{"compound": "NaTi3N4", "space_group": "R-3m", "method": "r²SCAN, quasi-harmonic to first order", "thermal expansion coefficient along the c axis at room temperature calculated with r2SCAN [×10⁻⁶ K⁻¹]": 11.5}